Simulation summary

Q: What does RPBE on r2SCAN geometries give for vacancy-mediated In diffusion in WC (P-6m2) (on W's site, paired with a vacancy of W, rich limits set by the pure elements or spontaneous vacancies, ignoring other compounds) (remark: the same calculation in r2SCAN missed its lab check; diffusion in real samples may be far faster)?
A: The activation energy of diffusion with equilibrium vacancies, W-rich is 9.22 eV and the activation energy of diffusion with equilibrium vacancies, C-rich is 8.82 eV.